1. ZrWS2Se2 [P3m1], ε_biax = +0.8% in the (0001) plane: r2SCAN+rVV10 atomic volume 21.8 Å³ per atom
2. GaAl7N8 [Cmmm], -1% biaxial strain in the (001) plane: DFT-PBEsol lowest zone-center optical phonon frequency (negative if imaginary) 181.2 1/cm, average κ_L at room temperature 37.95 W/m-K, mean κ_lat of the monoisotopic crystal at room temperature 38.15 W/m-K
3. AlB2N3 [P-4m2], ε_biax = +1.5% in the (001) plane: DFT-r2SCAN atomic volume 7.4 Å³ per atom
4. In4GaAsBi4 [R3m]: DFT-PBEsol (remark: without LO-TO splitting) ω_max(Γ) 192 1/cm